The (10-10) surface of YMgGa (P-62m) (ending in Y over Ga) was studied in r2SCAN, where its work function equals 3.21 eV. Within r2SCAN, the (001) surface of Fe3Co4Ga (P4/mmm) (ending in FeGa over 2 Co) is found to have a work function of 4.08 eV. a (001)-oriented BaFe$_2$(P$_2$O$_7$)$_2$ surface (No. 2) (terminated by O over PO) was studied in r2SCAN+U, where its surface energy equals 0.64 J/m². Within HSE06, a disordered solid solution of (Bi$_x$Cr$_{1-x}$)$_2$S$_3$ (x = 0.625) (No. 1) (remark: The cell didn't keep the structure that is given, since its atoms moved up to 1.3 Å from their sites, so its values are those of a distorted form) is found to have a theoretical band gap of 1.10 eV. a (0001)-oriented Al$_8$C$_3$N$_4$ surface (No. 166) (terminated by Al over C) was studied in r2SCAN, where its work function equals 3.70 eV. The neutral Va$_\text{Bi}$ defect in Sr$_5$Bi$_2$O$_2$ (No. 123) (1d site (0.5, 0.5, 0.5), under Bi-rich conditions) was studied in r2SCAN+rVV10, where its unrelaxed formation energy equals 3.64 eV. Silver-vacancy-assisted migration of silver-site molybdenum in fcc metallic silver was studied in r2SCAN, where its migration barrier (in all three dimensions) equals 0.81 eV, its top of the highest hop in which the guest moves equals 0.81 eV, its activation energy of diffusion equals 1.66 eV, its vacancy formation energy equals 0.86 eV and its solute-vacancy binding energy (positive if they attract) equals 0.01 eV. Within r2SCAN+U+rVV10, a (10$\bar{2}$)-oriented K$_2$Co(CO$_3$)$_2$·4H$_2$O surface (No. 14) (terminated by H over K, from the bulk band edges) is found to have an ionization energy of 4.85 eV. Within HSE06, the (110) surface of BeGeP2 (I-42d) (ending in P over BeGe, from the bulk band edges) is found to have an ionization energy of 5.81 eV. Within HSE06, a (100)-oriented Na$_3$SbO$_3$ surface (No. 217) (terminated by Na over 2 Na, from the bulk band edges) is found to have an ionization energy of 4.67 eV. Within r2SCAN, a (10$\bar{1}$1)-oriented Y$_3$MgZn$_4$ surface (No. 166) (terminated by half a plane of Zn over Mg) is found to have a work function of 3.74 eV. La$_4$Ir$_2$Te (No. 166) was studied in r2SCAN+rVV10, where its layer thickness between outermost nuclei equals 10.50 Å, its layer strain when freed equals 0.0 %, its layer spacing in the crystal equals 13.93 Å and its shortest contact between layers equals 4.21 Å. A dilute Bi solute in EuCo2As2 (I4/mmm) was studied in r2SCAN (remark: it replaces Eu; with a chemical potential of -2.47 eV for the replaced atom), where its heat of solution from its element equals 1.13 eV. The S$_\text{i}$ defect in CdZnS$_2$ (No. 115) (growth conditions giving the lowest defect formation energy) was studied in r2SCAN with HSE06 band edges, where its formation energy with Fermi level at valence band top (charge +2) equals 1.29 eV, its formation energy with Fermi level at valence band top (charge +1) equals 0.99 eV, its formation energy with Fermi level at valence band top (charge 0) equals 1.50 eV, its formation energy with Fermi level at valence band top (charge -1) equals 4.31 eV and its formation energy with Fermi level at valence band top (charge -2) equals 7.11 eV. Within r2SCAN, a (110)-oriented half-Heusler TiFeSb surface (terminated by TiFeSb over TiFeSb) is found to have a work function of 4.12 eV. Within HSE06, Al on Sn's site in Cd2SnSiAs4 (I-4) is found to have a transition level above valence band (0/-1) of 0.02 eV and a transition level below conduction band (0/-1) of 0.90 eV. Within r2SCAN+U, a (111)-oriented cobalt difluoride surface (No. 225) (terminated by F over Co) is found to have an outer atoms move out from slab middle (F) of 0.03 Å. Within r2SCAN with HSE06 band edges, N on O's site in delta′-SrSiO3 (P21/c) (site 4e at 0.32 0.06 0.54) is found to have a unpaired electrons (charge +3) of 0.00, a unpaired electrons (charge +2) of 1, a unpaired electrons (charge +1) of 0.00, a unpaired electrons (charge 0) of 1 and a unpaired electrons (charge -1) of 0.00. Within DD-RSH-CAM, Al on Mg's site in MgZnSn2As4 (I-4) is found to have a transition level above valence band (+1/0) of 1.11 eV and a transition level below conduction band (+1/0) of 0.00 eV. a (10$\bar{1}$1)-oriented BaIr$_2$Cu surface (No. 160) (terminated by Ir over Ir and Ba and, on the other side, terminated by Cu over Ba) was studied in r2SCAN, where its mean surface energy equals 1.52 J/m² and its mean tensile surface stress averaged over directions equals 0.5 N/m. a (010)-oriented BaSn$_2$S$_5$ surface (No. 56) (terminated by S over Sn, from the bulk band edges) was studied in r2SCAN+rVV10, where its ionization energy equals 6.41 eV. Within r2SCAN, the neutral Va$_\text{Ga}$ defect in Na$_2$CuGaF$_7$ (No. 15) (4e site (0, 0.75, 0.25), under Ga-rich conditions) (remark: ends as Na on Ga's site beside a vacancy of Na) is found to have a unrelaxed formation energy of 13.06 eV. The H$_\text{i}$-P$_\text{Si}$ complex in zinc-blende SiGe (No. 216) (compositionally ordered alloy) was studied in HSE06 (remark: P_Si–H_i(+2) can rearrange into a lower defect; shallow levels aren't counted), where its highest stable charge equals 2 e. The Va$_\text{Se}$ defect in barium diselenide (No. 15) (growth conditions giving the lowest defect formation energy) was studied in r2SCAN+rVV10 with HSE06 band edges, where its formation energy with Fermi level in mid gap equals 0.81 eV. a (100)-oriented Ag$_2$SnTeS$_2$ surface (No. 36) (terminated by Ag over S) was studied in r2SCAN+rVV10, where its surface energy equals 0.33 J/m². Within r2SCAN, a (001)-oriented Pt$_4$AlSi$_3$ surface (No. 6) (terminated by Si over Pt) is found to have a mean surface energy of 1.66 J/m² and a mean tensile surface stress averaged over directions of 1.2 N/m. Within r2SCAN+rVV10, In$_4$As$_3$P (No. 25) is found to have a theoretical least direct gap of 0.33 eV. Within r2SCAN, a (11$\bar{1}$)-oriented InGa$_3$N$_4$ surface (No. 8) (terminated by Ga$_2$N$_2$ over InGaN$_2$, from the bulk band edges) is found to have an electron affinity of 4.56 eV. K on Rb's site in Rb4Mg3H10 (Cmce) (site 8f at 0 0.04 0.36, in equilibrium with the phases into which the crystal would decompose) was studied in r2SCAN with HSE06 band edges, where its formation energy with Fermi level in mid gap equals 0.08 eV. Fe migration by the vacancy mechanism in α-Fe2O3 (R-3c) (charge: 3, path: the easiest) was studied in r2SCAN+U on a learned potential's paths, where its migration barrier equals 1.54 eV. Within r2SCAN+rVV10 with HSE06 band edges, the Sb$_\text{Te}$ defect in molybdenum(IV) telluride (No. 187) (2h (1/3, 2/3, z) site with z = 0.08) (remark: further charges may be stable) is found to have a unpaired electrons (charge 0) of 1 and a unpaired electrons (charge -1) of 0.00. N on S's site in KHfS2F (P21/m) (site 2e at 0.68 0.25 0.97) was studied in r2SCAN with HSE06 band edges (remark: further charges may be stable), where its emission width at 300 K (electron capture at charge 0) equals 0.56 eV.